Calculated properties

Within harmonic transition-state theory on optB88-vdW//rev-vdW-DF2, the reaction Si2H6* + Cl* → SiH3SiH2* + HCl* on Si/Ti-terminated Ti5Si3(0001) (remark: the same calculation in rev-vdW-DF2 missed its lab check on barriers; the program warned about an electronic state; a much lower path may exist) is found to have a log10(kf/s⁻¹) at 200 °C, per site at unit coverages of -20.6, a log10(kf/s⁻¹) at 300 °C, per site at unit coverages of -14.6, a log10(kf/s⁻¹) at 400 °C, per site at unit coverages of -10.4 and a base-10 logarithm of the per-site reverse rate constant in s⁻¹ at 300 °C and unit coverages of 5.0.
Within r2SCAN+rVV10, Mo-site-doped 2H-MoSe2 (P63/mmc) with an atomic ratio Ru/(Mo + Ru) of 4.17% (6.7×10²⁰ cm⁻³) (bulk layered crystal, periodic array of neutral dopants, at the undoped r2SCAN+rVV10 lattice, site symmetry mm2) (remark: not checked against measurements; another form is close in energy, and other methods may prefer it) is found to have a mean nearest-neighbour distance of ruthenium of 2.492 Å, a distance from Ru to its closest neighboring atom of 2.425 Å, a largest distance from Ru to a nearest neighbor of 2.526 Å, a displacement of the Ru atom from its ideal lattice site of 0.29 Å, a mean bond distance between the atom to be replaced and its first neighbours in the perfect host crystal of 2.530 Å and a mean stress-free linear lattice strain of 0.020 %.
Within DD-PBE0 on HSE06 geometries, Pd on Ga's site in β-Ga2O3 (C2/m) (charge -1, spin 1, on the Ga site with 6 O at a mean 2.00 Å, about Cs symmetry, nucleus: Ga with 6 O at 1.89 to 2.09 Å, 3.06 Å from the atom with the most spin, mean of 2 alike) (remark: the isotropic part lacks core polarization) is found to have an isotropic hyperfine parameter a(⁶⁹Ga) of -11.1 MHz and a ⁶⁹Ga anisotropic hyperfine parameter b (A∥ = a + 2b) of -0.32 MHz.
Within PBEsol on HSE06 geometries, a F atom occupying a C lattice site paired with an Al atom occupying a Si lattice site (F_C–Al_Si) in 4H-carborundum (4H polytype, charge +1, spin 1/2, on the hexagonal site of Si and the quasi-cubic site of C, about Cs symmetry, nucleus: Si with 3 C at 1.83 to 1.85 Å, with the most spin, mean of 2 alike) (remark: this charge is never the stable one; the isotropic part lacks core polarization) is found to have a ²⁹Si Fermi contact term of -90.1 MHz and an axial component b of the ²⁹Si hyperfine tensor (A∥ = a + 2b) of -30.1 MHz.
Within HSE06 on r2SCAN geometries, an O atom (bonded to 3 In and 1 Zn; 3.24 Å from the defect) at an O vacancy (charge +2; the missing O was bonded to 1 In and 3 Zn; nearest metals Zn at 2.2 Å, Zn at 2.4 Å, Zn at 2.4 Å, In at 2.6 Å and Zn at 3.1 Å) in amorphous In-Zn oxide (In:Zn = 1:3) (remark: such values missed their lab check; a learned potential made the glass) is found to have a C_Q(¹⁷O) of -2.08 MHz.
SiHBr* scission to SiBr* + H* on Si-terminated ZrSi2 (021) (axis convention c < a < b) was studied in harmonic transition-state theory on optB88-vdW//rev-vdW-DF2 (remark: the same calculation in rev-vdW-DF2 missed its lab check on barriers), where its lg(k_fwd/s⁻¹) at 200 °C equals 9.9, its lg(k_fwd/s⁻¹) at 300 °C equals 10.4, its lg(k_fwd/s⁻¹) at 400 °C equals 10.8 and its base-10 logarithm of the per-site reverse rate constant in s⁻¹ at 300 °C and unit coverages equals 5.6.
Within r2SCAN+rVV10 on r2SCAN geometries, an additional Sn atom in phosphosilicate glass (PSG) containing one P atom for every eight Si atoms (charge +2, Fermi level at mid-gap, mean over cells' lowest sites) (remark: not checked against measurements; the glass is a bond-switching model) is found to have an incorporation energy with respect to bulk Sn of 1.99 eV and a solution energy relative to a free Sn atom of -1.39 eV.
F at an O vacancy near the interface of amorphous Al2O3 with SnO(001) (2.7 Å into the SnO from interface 1) was studied in HISS (remark: one site in one model; its depth differs with its charge; not checked against measurements), where its Eb(F) at constant q = 0 (vs. free F atom, Eb > 0 means bound) equals 4.52 eV.
Within PBEsol + Landauer transport, the MnP-type NiSi (111) twin boundary with P in place of Ni (2.63 solute atoms per nm²) (remark: the same calculation in r2SCAN missed its lab check on pure metals' clean boundaries; may not be converged) is found to have a change in specific resistance relative to the clean grain boundary of 0.12 fΩ m², a specific resistance (resistance × area) of 1.59 fΩ m², a mean electron reflection probability of 49.7 % and a G/A (Landauer) of 0.3124 ×10¹⁵ S/m².
Within CCSD(T)//ωB97X-D3(BJ), the gas-phase dissociative ionization e⁻ + BMe2(acac) → BMe2 + acac⁺ (rearranged) + 2 e⁻ (acac: acetylacetonato) (remark: not checked against measurements) is found to have a thermochemical reaction threshold ΔE(0 K) of 14.01 eV.
the aqueous conversion of [La(C4H3O6)(H2O)6] (tricapped trigonal prismatic, singlet, ligand bound by 1 alcohol O, 1 alcohol OH and 1 carboxyl O, protonated at coordinated alcohol O) to [La(C4H3O6)(H2O)4] (capped trigonal prismatic, singlet, ligand bound by 1 alcohol O, 1 alcohol OH and 1 carboxyl O, protonated at coordinated alcohol O) (balanced by liquid water; ligand, in any protonation state: L-tartrate) was studied in LC-ωPBE-D3(BJ)/SMD//B3LYP-D4 with no outer waters (remark: not checked against measurements), where its ΔG°(25 °C) equals -6.8 kJ mol⁻¹.
Within DFT-HSE06, an As atom occupying an Al lattice site (As_Al) in corundum (aluminium oxide) (net spin 1 μB at charge -3 and 0 μB at charge -4, in a metastable form at charge -3) (remark: one charge is never the lowest (negative U); an unsure charge correction) is found to have an E(4-/3-) - E_VBM of 6.67 eV and an E_CBM - E(4-/3-) of 1.44 eV.
Within ωB97M-V/SMD//B3LYP-D4, cleavage of the Sn-O bond of a Sn(CH3)2(OH)-OSn(OH)2CH3 model cluster (tin-oxo resist) by the anion OH⁻ in water (3 further explicit waters, etchant at 1 mol/L, hydrolysis) (remark: this method missed its lab check; no saddle was found, so a constrained structure stands in for it; includes the metal's uptake of water; the metal may hold too few waters; forms with a further bridge, which can be much lower, were left out) is found to have a transition-state electronic energy for Sn–O bond cleavage relative to separated reactants of -93.9 kJ mol⁻¹.
Within r2SCAN+rVV10, the band of the C-H stretch of CH3 bonded to N (the 2nd highest in wavenumber of 3 such; one mode per cell) at the reacting site before the step NMe2* + H* → HNMe2 (earlier: HNMe2 dissociates at a bond to H) on pristine Ir(111) slab (1.0 nm² cell) is found to have a mean length of the bonds involved in the stretch of 1.103 Å and a Cartesian interatomic force constant along the bond of 26.2 eV/Å².
An In atom (bonded to 6 O; 3.37 Å from the defect) at an O vacancy holding one H (charge -1; as H on metal; the missing O was bonded to 3 In; nearest metals In at 1.4 Å, In at 2.2 Å, In at 2.6 Å, In at 3.6 Å and Ga at 3.8 Å) in amorphous oxide with a metal composition of In:Ga:Zn = 4:1:1 was studied in DFT-r2SCAN (remark: not checked against measurements; a learned potential made the glass; metals trap two of the electrons, and in HSE06 such forms are almost never as stable as charge +1; includes a lasting rearrangement of the glass; without the cell's charged background, about 0.2 eV higher per unit of positive charge; with the core hole its sign may differ), where its initial-state In 1s core-level shift (CLS) from the mean In binding energy in the defect-free film equals -0.47 eV and its ΔEB(In 1s, initial state) with respect to the same site in the defect-free cell equals -0.15 eV.
tetragonal (P42/nmc) ZrO2:Ca with Ca at a cation-site fraction of 6.25% and compensating V_O at an O-site fraction of 3.12% (clamped to the polar phase's (111) plane at +2% biaxial strain, in its own lowest orientation, one quasi-random Zr30Ca2O62 cell) was studied in DFT-r2SCAN (remark: the same calculation in r2SCAN+rVV10 missed its lab check; the tetragonal cell is distorted, and is tetragonal only on average), where its E − E(monoclinic film) equals -39.8 meV per formula unit.
Within r2SCAN+rVV10, the band of the bend of OH bonded to Si (mixed with the motion of the slab's own bonds; the 3rd highest in wavenumber of 3 such; one mode per cell) at the reacting site before the step O-H* + O-MoOCl3* → (O)2MoOCl2* + HCl (earlier: MoOCl4 binds at O-H and loses Cl as HCl) on amorphous SiO2 with 4.1 OH per nm² (1.5 nm² cell) (remark: not checked against measurements; one small patch, and a learned potential made the glass) is found to have an out-of-plane IR intensity per cell of 0.5 km/mol.
An O interstitial defect paired with a Hf atom occupying a Si lattice site (O_i–Hf_Si) in β-trisilicon tetranitride (net spin 0 μB at charge 0 and 1 μB at charge -1) was studied in HISS (remark: a lower electronic state was found; one charge is never the lowest (negative U); one vibration describes it poorly; such values missed their lab check), where its HR factor, q = 0, starting at the q = -1 geometry equals 69, its ħΩ (charge 0, 0/-1 configuration coordinate) equals 44 meV, its HR factor, q = -1, starting at the q = 0 geometry equals 55 and its ħΩ (charge -1, 0/-1 configuration coordinate) equals 51 meV.
Within TASK on r2SCAN geometries, Si3Ge (P-4m2) with a substitutional N concentration of 1.9×10²⁰/cm³ (1.56% of Ge lattice sites) (ordered alloy, periodic array of neutral dopants, at the undoped r2SCAN lattice, site symmetry m, no spin-orbit coupling) (remark: not checked against measurements; another form is close in energy, and other methods may prefer it) is found to have a supercell magnetic moment per dopant atom of 1 Bohr magnetons, a spin magnetic moment at the N site of 0.05 Bohr magnetons and a magnetic moment on the neighbours of N of 0.28 Bohr magnetons.
Within transition-state theory with Eckart tunneling on ωB97M-V//ωB97X-D3(BJ), the protonolysis reaction MoCl4(g) + CH3SH(g) → Mo(CH3S)Cl3(g) + HCl(g) (remark: this method missed its lab check on rates) is found to have a base-10 logarithm of the limiting high-pressure rate constant k∞ in cm³ molecule⁻¹ s⁻¹ at 100 °C of -18.0, a base-10 logarithm of the limiting high-pressure rate constant k∞ in cm³ molecule⁻¹ s⁻¹ at 200 °C of -17.1, a base-10 logarithm of the limiting high-pressure rate constant k∞ in cm³ molecule⁻¹ s⁻¹ at 300 °C of -16.5 and a base-10 logarithm of the limiting high-pressure rate constant k∞ in cm³ molecule⁻¹ s⁻¹ at 400 °C of -16.0.
HfCp(NMe2)3 adsorbed on bare β-Mo2N(001) (coverage 0.69 per nm², intact) was studied in rev-vdW-DF2 (remark: partly dissociated, with a bond stretched by over 18%; the surface is metastable, as it has a lower form), where its shortest bond from adsorbate Hf to surface N equals 2.33 Å.
The etch step (*GeH)(*Si)2Si(OH) + HF(g) + HF(g) → (*GeH)(*Si)SiF(OH) + *SiH + HF(g) (HF breaking the Si-Si back bond, with a second HF as the proton's relay) on Si0.5Ge0.5(100) with coadsorbed OH (on every dimer Si) and H (on every dimer Ge) in an alternating-side pattern along the row (at the Si that starts bonded to O at 1.66, Si at 2.35, Si at 2.36 and Ge at 2.47 Å, whose 2.35 Å bond breaks, 1.22 nm² cell) was studied in transition-state theory on HSE06-D3(BJ)//r2SCAN+rVV10 with a ωB97M-V cluster correction (remark: r2SCAN+rVV10 missed its lab check on barriers; one random arrangement of the alloy), where its log base 10 of the per-second reaction rate constant of the adsorbed species at 25 °C equals -13.7, its log base 10 of the per-second reaction rate constant of the adsorbed species at 250 °C equals -2.5 and its log base 10 of the per-second reaction rate constant of the adsorbed species at 600 °C equals 3.5.
Within TASK, a Si vacancy with added 2 H near the interface of amorphous SiO2 on amorphous InGaZnO4 (1.8 Å into the amorphous SiO2 from interface 1) (remark: one site in one model; includes a wider rearrangement of the stack; an unsure charge correction; the same calculation in HSE06 missed its lab check) is found to have an ε(0/-2) − E_VBM, a-InGaZnO4 of 0.72 eV.
Within r2SCAN+rVV10, an adsorbed Ir monomer on compressively strained Al(111) (3%, biaxial) is found to have a nearest Al neighbor distance at the minimum-energy binding site of 2.29 Å, a had at the global-minimum site (zero at the clean surface's outermost atom) of 1.56 Å and an adatom local spin magnetic moment, magnitude, by Hirshfeld analysis at the energetically most favorable site of 0.00 Bohr magnetons.
Within HSE06 at r2SCAN's lattice, a Cu interstitial defect paired with a Si atom occupying a Hf lattice site (Cu_i–Si_Hf) in monoclinic hafnium dioxide (#14) (charge 0, C1 symmetry, local vibrational mode: the highest of 2) (remark: its lab check passed, but had no case like this) is found to have a harmonic frequency of 949 cm-1.
Within HISS, a Nb atom occupying a Mg lattice site (Nb_Mg) in magnesium monoxide (net spin 2 μB at charge +1 and 3 μB at charge 0) (remark: this method missed its lab check) is found to have an E(0/+) - E_VBM of 5.31 eV and an E_CBM - E(0/+) of 2.50 eV.
An O atom (bonded to C, and to Ta of the surface; O-C 1.20 Å, O-surface Ta 2.28 Å; one of 2 alike) of intact adsorbed W(CO)6 on clean, distorted cubic TaN(100) surface (coverage 0.65 per nm²) was studied in RPBE ΔSCF on r2SCAN+rVV10 geometries (remark: its lab check passed, but had no case like this; the thin slab distorts; the surface is metastable, as it has a lower form; a lower magnetic state wasn't used; the slab is probably too thin, so it may be 0.4 eV off), where its O 1s binding energy (referenced to the Fermi level, calibrated to one measured line) equals 532.69 eV.
Within PBEsol on r2SCAN geometries, Li migration by the interstitial mechanism in Ta2AlC (P63/mmc) (remark: not checked against measurements) is found to have an in-plane migration barrier, (001) plane of 0.65 eV, an upper limit on the migration energy for diffusion in all three dimensions of 5.29 eV and a solution energy at the highest saddle point, relative to bulk Li of 2.19 eV.
Within rev-vdW-DF2, an ordered monolayer of the thiol C4H10S (R-SH → RS* + ½ H2, R = butyl) on bare Re(0001) (4.36 molecules per nm², 2 per cell) (remark: this kind of calculation missed its lab check; such changes were mostly too negative) is found to have a ΔΦ of -1.76 eV.
the reaction Al(CH3CH(CH2)CH3)3F* → Al(CH3CH(CH2)CH3)3* + F* on Al-terminated RuAl(100) was studied in optB88-vdW//rev-vdW-DF2 (remark: this method puts whole depositions too far uphill), where its ΔEr (each adsorbed species calculated separately) equals 0.48 eV.
Within binary-encounter-Bethe (BEB) theory on Hartree-Fock orbitals with an ωB97M-V threshold, gaseous GaMeBr2 (name: dibromo(methyl)gallium) (remark: not checked against measurements) is found to have an ionization rate constant Kiz for Maxwellian electrons at Te = 2 eV of 3.4e-16 m³/s.
Within DFT-r2SCAN, beryllium (#194) (in tension along [0001], other stresses relaxed) is found to have a stored elastic energy at 15% elongation of 132.0 meV/atom, a stored elastic energy at 17.5% elongation of 161.8 meV/atom, a stored elastic energy at 20% elongation of 191.5 meV/atom, a stored elastic energy at 22.5% elongation of 220.9 meV/atom and a stored elastic energy at 25% elongation of 249.6 meV/atom.